- OH-terminated α-cristobalite SiO₂(101) with 4.9 single Si-OH groups per nm², band of the rock of CH3 bonded to N (the highest in wavenumber of 3 such; 3 modes per cell) at the reacting site after the step Zr-O-H* + Hf(NMe2)4 → Zr-O-Hf(NMe2)3* + HNMe2 (earlier: ZrCl4 binds at O-H and loses Cl as HCl, then H2O replaces the grafted group's Cl with OH, releasing HCl (three times)), slab model with a cell area of 1.6 nm²: r²SCAN+rVV10 (remark: the product may have lower forms) portion of the band attributable to the stated motion 68 %